First-principles data

| Crystal | System | Method | Remark | Nuclear quadrupole coupling constant C_Q of ⁶⁷Zn [MHz] |
|---|---|---|---|---|
| a-InGaZnO4 obtained at a quenching rate of 270 K ps⁻¹ | Zn atom (bonded to 4 O; 3.58 Å from the defect) at interstitial H (charge +1; as a hydroxyl; nearest metals Ga at 2.5 Å, Zn at 2.5 Å, Ga at 2.7 Å, Ga at 3.4 Å and In at 3.4 Å) | HSE06 on r2SCAN geometries | such values missed their lab check; a learned potential made the glass | 40.9 |